Simulation summary

formula & system & theory & remark & +2/+1 trap level above the valence band edge of amorphous InGaZnO$_{4}$ [eV] \\
\hline
V_O–N complex near the a-SiO$_{2}$/a-InGaZnO$_{4}$ interface & at a depth of 2.2 Å in amorphous InGaZnO$_{4}$ from interface 2 & HSE06 & one site in one model; a metastable level; the glass itself may hold the carrier; includes a wider rearrangement of the stack; an unsure charge correction; this method missed its lab check & 1.88 \\